Simulation summary

formula, system, functional, remark, a_iso(¹⁴N) [MHz], ¹⁴N anisotropic hyperfine constant b (A∥ = a + 2b) [MHz]
hexagonal boron nitride, "Be incorporated on the B sublattice (Be_B), at the measured lattice, charge 0, spin 1/2, about C2v symmetry, nucleus: N with 2 B at 1.41 Å and 1 Be at 1.54 Å, 2.69 Å from the atom with the most spin, mean of 2 alike", r2SCAN on HSE06 geometries, in a test radical the isotropic part was over 25% off the all-electron value, 3.27, 3.30
aluminium nitride (AlN), "Hf incorporated on the Al sublattice paired with Zn incorporated on the Al sublattice (Hf_Al–Zn_Al), charge -1, spin 1/2, about Cs symmetry, nucleus: N with 4 Al at 1.87 to 1.90 Å, 3.66 Å from the atom with the most spin, mean of 2 alike", r2SCAN on HSE06 geometries, in a test radical the isotropic part was over 25% off the all-electron value, 15.7, 1.09
gallium mononitride (GaN), "Ca incorporated on the Ga sublattice paired with the H interstitial (Ca_Ga–Hᵢ), charge +1, spin 1/2, about C1 symmetry, nucleus: N with 4 Ga at 1.92 to 1.96 Å, 2.92 Å from the atom with the most spin", r2SCAN on HSE06 geometries, in a test radical the isotropic part was over 25% off the all-electron value, 4.34, 4.02